Calculated properties

| Formula | Space group | Functional | Remark | Electron effective mass [m₀] |
|---|---|---|---|---|
| HfTi2Os3Al6 | Imm2 | HSE06 | doubtful | 0.33 |
| BaClO2Y | P4mm, #99 | PBEsol | - | 0.45 |
| YSc2InN4 | P-42m | PBEsol | - | 0.30 |
| Ag3NO3S | R3c, #161 | r2SCAN | - | 0.64 |
| F2HK3 | Immm, #71 | r²SCAN+D3(BJ)-ATM | - | 1.06 |
| Pt3Rb2Se4 | Fmmm, #69 | PBEsol | - | 0.64 |
| NaLi2LaBi2 | P-3m1 | PBEsol | doubtful: the gap is so narrow that the bands may be inverted | 0.35 |
| GaOPZn | Pca2_1, #29 | r2SCAN | - | 0.18 |
| MgO6Sc2Zr | R3, #146 | PBEsol | - | 2.02 |
| NaAlPb2O6 | R3 | r2SCAN | - | 0.28 |
| Hg3S4Se2Zn3 | Cm, #8 | OFR2 | - | 0.06 |
| Au2MgSSe3Sn | Cm, #8 | HSE06 | - | 0.14 |